Calculated properties

crystal, case, functional, remark, result
an O dangling bond (backed by one Hf) with Cl in place of the O near the interface of amorphous HfO2 on monolayer WSe2, 1.3 Å into the amorphous HfO2 from interface 1, HISS, one site in one model; not checked against measurements, passivation reaction energy (negative if exothermic) exchanging atoms with Cl2 molecules and O2 molecules (Fermi level at mid-gap of monolayer WSe2) -0.65 eV
O dangling bond (backed by two Hf) with Cl in place of the O near the interface of amorphous HfO2 on monolayer WS2, "in the amorphous HfO2, 1.4 Å away from interface 2", HISS, one site in one model; not checked against measurements, passivation reaction energy (negative if exothermic) exchanging atoms with Cl2 molecules and O2 molecules (Fermi level at mid-gap of monolayer WS2) -0.06 eV